| Compound | Case | Functional | Remark | Result |
|---|---|---|---|---|
| SiGe (space group F-43m) doped with 8.7×10²⁰ cm⁻³ Al occupying 3.7% of the Si sublattice | neutral dopants arranged periodically in an ordered alloy, fixed undoped r2SCAN cell, without spin-orbit interaction | TASK on r2SCAN geometries | not checked against measurements | Fermi-surface band velocity as a fraction of the undoped band's, corrected for folding by the dopant superlattice 0.98; band-unfolding weight on the Fermi surface 92 %; Al character of the band at the Fermi surface 3.0 %; replaced-atom character of the undoped band at the Fermi surface 1.5 % |
| rhombohedral InGaZnO<sub>4</sub> (R3m) with Hf substituting for 25% of the In (3.1×10²¹ dopants per cm³) | layered Ga/Zn ordering, periodically repeated neutral impurities, r2SCAN lattice of the pure host crystal, spin-orbit coupling not included | TASK on r2SCAN geometries | not checked against measurements | Fermi-surface band velocity as a fraction of the undoped band's, corrected for folding by the dopant superlattice 0.93; band-unfolding weight on the Fermi surface 91 %; Hf character of the band at the Fermi surface 3.9 %; replaced-atom character of the undoped band at the Fermi surface 5.8 % |
| monoclinic β-Ga<sub>2</sub>O<sub>3</sub> (C2/m) with 2.5% of the Ga atoms replaced by Mo (9.5×10²⁰ cm⁻³) | ordered array of neutral impurities, 6 nearest-neighbor O, pure host's r2SCAN lattice, spin-orbit coupling neglected | r2SCAN | not checked against measurements | conduction band velocity normalized to the undoped band's at the level one electron per dopant would reach (corrected for the dopant array's band folding) 0.99; unfolded conduction band (CB) weight at the Fermi level for an electron density equal to the dopant density 98 %; Mo character of the conduction band at the Fermi level corresponding to one electron per dopant 0.6 %; wavefunction weight of the undoped conduction band on the replaced atom, at the nominal Fermi level for one electron per impurity atom 1.3 % |
| In-site-doped In<sub>2</sub>O<sub>3</sub> (Ia-3) with [Ge]/([Ge] + [In]) = 3.12% (9.5×10²⁰ cm⁻³) | uncharged dopants in a regular array, each next to 6 oxygen atoms, r2SCAN lattice as before doping, point symmetry -3 at the dopant, SOC ignored | TASK on r2SCAN geometries | not checked against measurements; another form is close in energy, and other methods may prefer it | Fermi-surface band velocity as a fraction of the undoped band's, corrected for folding by the dopant superlattice 1; band-unfolding weight on the Fermi surface 96 %; Ge character of the band at the Fermi surface 2.9 %; replaced-atom character of the undoped band at the Fermi surface 1.7 % |
| N-doped 4H-SiC (P6₃mc, 1.3×10²¹ cm⁻³, 2.78% of C sites substituted) | uncharged dopants in a regular array, each on a hexagonal site next to 4 silicon atoms, r2SCAN lattice as before doping, 3m symmetry at the dopant, SOC ignored | HSE06 on r2SCAN geometries | not checked against measurements; another form is close in energy, and other methods may prefer it | Fermi-surface band velocity as a fraction of the undoped band's, corrected for folding by the dopant superlattice 0.97; band-unfolding weight on the Fermi surface 93 %; N character of the band at the Fermi surface 2.3 %; replaced-atom character of the undoped band at the Fermi surface 0.7 % |
| Re-doped 2H-MoTe<sub>2</sub> (P63/mmc) with 4.17% of Mo sites substituted (5.4×10²⁰ cm⁻³) | bulk layered crystal, periodic array of neutral dopants, at the undoped r2SCAN+rVV10 lattice, site symmetry mm2, no spin-orbit coupling | LAK on r2SCAN+rVV10 geometries | not checked against measurements; another form is close in energy, and other methods may prefer it | conduction band velocity normalized to the undoped band's at the level one electron per dopant would reach (corrected for the dopant array's band folding) 0.98; unfolded conduction band (CB) weight at the Fermi level for an electron density equal to the dopant density 87 %; Re character of the conduction band at the Fermi level corresponding to one electron per dopant 4.6 %; wavefunction weight of the undoped conduction band on the replaced atom, at the nominal Fermi level for one electron per impurity atom 3.1 % |
| N-substituted 3C-SiC (F-43m) at a doping level of 3.0×10²¹ atoms/cm³ (6.25% of C lattice positions) | non-SOC calculation, ordered array of neutral impurities, host at its undoped r2SCAN lattice constants | TASK on r2SCAN geometries | not checked against measurements | Fermi-surface band velocity as a fraction of the undoped band's, corrected for folding by the dopant superlattice 1.01; band-unfolding weight on the Fermi surface 96 %; N character of the band at the Fermi surface 3.1 %; replaced-atom character of the undoped band at the Fermi surface 1.6 % |
| 3C-SiC (F-43m) with In on 1.56% of the C sites (7.6×10²⁰ cm⁻³) | periodic array of neutral dopants, at the undoped r2SCAN lattice, no spin-orbit coupling | TASK on r2SCAN geometries | not checked against measurements | band velocity relative to the undoped band's (corrected for the array's band folding, valence band, at the level that one hole per dopant would reach) 0.87; spectral weight retained by the unfolded valence band at the level one hole per dopant would reach 81 %; share of the band on In (valence band, at the level that one hole per dopant would reach) 0.6 %; share of the band on the replaced atom before doping (valence band, at the level that one hole per dopant would reach) 1.1 % |
| P-4m2 phase of Si<sub>3</sub>Ge with antimony substituted for 0.694% of its silicon atoms (2.5×10²⁰ dopants per cm³) | ordered alloy, periodic array of neutral dopants, site beside 2 Si and 2 Ge, at the undoped r2SCAN lattice, site symmetry mm2, no spin-orbit coupling | LAK on r2SCAN geometries | not checked against measurements; another form is close in energy, and other methods may prefer it | Fermi-surface band velocity as a fraction of the undoped band's, corrected for folding by the dopant superlattice 1.01; band-unfolding weight on the Fermi surface 99 %; Sb character of the band at the Fermi surface 1.8 %; replaced-atom character of the undoped band at the Fermi surface 0.5 % |
| Sn-doped 4H-SiC (P6₃mc, 1.0×10²¹ cm⁻³, 2.08% of Si sites substituted) | uncharged dopants in a regular array, each on a hexagonal site next to 4 carbon atoms, r2SCAN lattice as before doping, 3m symmetry at the dopant, SOC ignored | HSE06 on r2SCAN geometries | not checked against measurements; another form is close in energy, and other methods may prefer it | conduction band velocity normalized to the undoped band's at the level one electron per dopant would reach (corrected for the dopant array's band folding) 1; unfolded conduction band (CB) weight at the Fermi level for an electron density equal to the dopant density 98 %; Sn character of the conduction band at the Fermi level corresponding to one electron per dopant 1.2 %; wavefunction weight of the undoped conduction band on the replaced atom, at the nominal Fermi level for one electron per impurity atom 1.5 % |
| P-4m2 phase of Si<sub>3</sub>Ge with boron substituted for 0.694% of its silicon atoms (2.5×10²⁰ dopants per cm³) | ordered alloy, periodic array of neutral dopants, site beside 4 Si, at the undoped r2SCAN lattice, site symmetry -42m, no spin-orbit coupling | r2SCAN | not checked against measurements; another form is close in energy, and other methods may prefer it | Fermi-surface band velocity as a fraction of the undoped band's, corrected for folding by the dopant superlattice 0.99; band-unfolding weight on the Fermi surface 99 %; B character of the band at the Fermi surface 0.8 %; replaced-atom character of the undoped band at the Fermi surface 0.5 % |
| β-Ga2O3 (C2/m) with In on 8.33% of the Ga sites (3.2×10²¹ cm⁻³) | periodic array of neutral dopants, site beside 6 O, at the undoped r2SCAN lattice, no spin-orbit coupling | HSE06 on r2SCAN geometries | not checked against measurements | conduction band velocity normalized to the undoped band's at the level one electron per dopant would reach (corrected for the dopant array's band folding) 1; unfolded conduction band (CB) weight at the Fermi level for an electron density equal to the dopant density 98 %; In character of the conduction band at the Fermi level corresponding to one electron per dopant 6.2 %; wavefunction weight of the undoped conduction band on the replaced atom, at the nominal Fermi level for one electron per impurity atom 4.1 % |